Calculated properties

Task: estimate the harmonic transition-state theory on rev-vdW-DF2 result for the reaction Ru(C6H6)(chd)* → Ru(cyclo[CH2CHCHCHCHCH])(C6H6)* + H* on Ru(0001) (chd: 1,3-cyclohexadiene) (remark: this method missed its lab check on barriers; an adsorbate's ring lies on the surface, and has nearly left its metal).
Answer: log10 of the reverse rate constant in s⁻¹ at 300 °C, per site at unit coverages -20.2

Q: What does harmonic transition-state theory on rev-vdW-DF2 give for the reaction IrCp(CO)* → Ir(CO)* + (Cp)* on Ir(100) (remark: this method missed its lab check on barriers)?
A: The log10 of the reverse rate constant in s⁻¹ at 300 °C, per site at unit coverages is 0.8.